Calculated properties

At the DFT-PBEsol level, Fe3MnPtNi (P4mm, no. 99) (-1.5% isotropic strain within the (001) plane) (remark: doubtful) shows an electronic DOS in a window of about ±0.2 eV centered on the Fermi energy of 0.871 states/eV per atom, a spin polarization P close to the Fermi level of 1.83 %, a maximum spin magnetic moment on a single atom of 2.594 μB, a strain energy of 6.495 meV/atom and a direction-averaged in-plane stress σ_ip (positive for tension) of -6.088 GPa.

According to WC, ThZn2 (P6/mmm) has an electronic DOS in a window of about ±0.2 eV centered on the Fermi energy of 1.106 states/eV per atom.

At the PBEsol+SOC level, ZrMoSeSTe2 (P3m1, no. 156) (fixed WMoSeSTe2 cell) shows an electronic DOS in a window of about ±0.2 eV centered on the Fermi energy of 0.558 states/eV per atom.

According to DFT-r2SCAN, TiAl2 (Cmmm) (on the lattice of MoAl2) has an electronic DOS in a window of about ±0.2 eV centered on the Fermi energy of 0.482 states/eV per atom.